Calculations on As2 O6 Pt1 (P-31m, trigonal) with hybrid DFT (HSE06) yield a calculated bandgap of 2.1 eV.
With r²SCAN+rVV10, we obtain for Bi1 Nb1 Sb2 Te6 (P1, triclinic) a net spin moment of 0.0 μB/atom.
Calculations on Co2Al9 (P21/c) with DFT (r2SCAN) yield a formation energy per atom of -0.3 eV per atom. When it is measured, the formation enthalpy is -330 kJ/mol, or -0.31 eV/atom.
Calculations on Hf2 Te5 (P2_1/m, monoclinic) with DFT (r2SCAN) yield a formation energy per atom of -0.8 eV per atom.